First-principles data

MACE-MPA-0 (machine-learned potential) run on Mg3CdZn2S6 [Cm], neutral Cd-on-Zn antisite (Cd_Zn) (site 2 of 2), 36-atom cell, from the pure elements finished: formation energy = 0.34 eV
DFT (PBEsol) run on Ba2AlTaO6 [Fm-3m], neutral O vacancy, 40-atom cell, from the pure elements finished: formation energy = 6.61 eV
GAM run on BaNi2SnSb [P4/nmm], neutral missing Sb atom (V_Sb), 30-atom cell, from the pure elements (remark: doubtful: it includes the strain energy of another functional's geometry) finished: formation energy = 1.81 eV
DFT (PBEsol) run on Au4AgZn2Al [R-3m], neutral Zn-on-Ag antisite, 32-atom cell, from the pure elements finished: formation energy = -0.26 eV
HSE06 hybrid DFT run on TiNbCo4Al2 [P-4m2], neutral missing Nb atom (V_Nb), 32-atom cell, from the pure elements (remark: doubtful: it includes the strain energy of another functional's geometry) finished: formation energy = 1.11 eV
DFT (PBEsol) run on RhNiAl2 [P4/mmm], neutral Rh-on-Al antisite (Rh_Al) (site 1 of 2), 24-atom cell, from the pure elements finished: formation energy = 1.75 eV
r2SCAN meta-GGA run on In6GaN7 [Imm2], neutral O interstitial (O_i), 28-atom cell, from the pure elements finished: formation energy = 0.36 eV
rev-vdW-DF2 run on In3AlAsSb3 [C2], neutral Al self-interstitial (Al_i), 48-atom cell, from the pure elements (remark: doubtful: it includes the strain energy of another functional's geometry) finished: formation energy = 1.83 eV
r²SCAN+D3(BJ)-ATM run on Cd4HgZnS6 [P3m1], neutral missing S atom (V_S) (site 1 of 6), 36-atom cell, from the pure elements finished: formation energy = 3.21 eV
HSE06 hybrid DFT run on NiAgCu6 [Pm], neutral missing Ag atom (V_Ag), 32-atom cell, from the pure elements (remark: doubtful: it includes the strain energy of another functional's geometry) finished: formation energy = 0.35 eV
rVV10 run on TiPt4S10 [P-3m1], neutral Pt vacancy (site 2 of 2), 45-atom cell, from the pure elements finished: formation energy = 4.00 eV
DFT (PBEsol) run on Sr2CoReO6 [P21/c], neutral O vacancy (site 2 of 3), 40-atom cell, from the pure elements (remark: not the ground state; doubtful) finished: formation energy = 4.46 eV
HSE06 hybrid DFT run on VPt12Au3 [P4/mmm], neutral missing Pt atom (Va_Pt) (site 2 of 5), 32-atom cell, from the pure elements (remark: doubtful: it includes the strain energy of another functional's geometry) finished: formation energy = 0.84 eV
r²SCAN+D3(BJ)-ATM run on Mg4Sn3Ge3O16 [P3m1], neutral missing Mg atom (V_Mg) (site 1 of 4), 26-atom cell, from the pure elements finished: formation energy = 9.90 eV
r2SCAN meta-GGA run on A15 V3Ge [Pm-3n], neutral missing Ge atom (Va_Ge), 32-atom cell, V-rich finished: formation energy = 3.49 eV
r2SCAN meta-GGA run on NbWMo2Si8 [I4/mmm], neutral W-on-Mo antisite (W_Mo), 24-atom cell, from the pure elements finished: formation energy = 0.44 eV